SiPCl (space group P1, no. 1), uniaxial [001] strain of -0.8%
functional: r2SCAN+D3(BJ)
volume: 26.1 Å³ per atom

Pd4Se (space group P-421c), +0.5% uniaxial strain along [001]
functional: rSCAN
calculated band-gap energy: 0.00 eV
experiment: unstrained Pd4Se (P-421c): band gap 0 eV (a metal, no gap)

β-SnSe, uniaxial [001] strain of +1.6%
functional: rev-vdW-DF2
strain energy: 1.114 meV/atom
applied uniaxial stress (σ > 0 for tension): 0.852 GPa

HfZn3 (space group Pm-3m, no. 221)
functional: RPBE
bulk modulus B: 93 GPa

Al2PSb (space group R3m)
functional: WC
electron effective mass m*: 0.14 m_0

EuPbS2 (space group R-3m, no. 166), -4.5% (0001) biaxial strain
functional: PBEsol+U
maximum local spin moment: 6.840 Bohr magnetons

Ba3Zr2TiO9 (space group P-3m1, no. 164)
functional: SevenNet-l3i5 (machine-learned potential)
formation enthalpy: -3.18 eV/atom

ordered MgS0.6Se0.4 (space group R3m, no. 160)
functional: PET-MAD-S 1.6 (machine-learned potential)
volume: 24.1 Å³ per atom

Ir3Pb (space group Pm-3m, no. 221)
functional: GGA-PBEsol
remark: doubtful
mean Fermi speed: 2.402 10⁵ m/s

ordered SnS1.75Se0.25 (space group Pm, no. 6)
functional: LDA
calculated band-gap energy: 0.62 eV

CuInCl4 (space group P2/m, no. 10)
functional: GLLB-SC
calculated band-gap energy: 2.62 eV

AlNi (space group P3m1)
functional: GGA-PBE
ρ_0λ along c: 15.06 10⁻¹⁶ Ω m²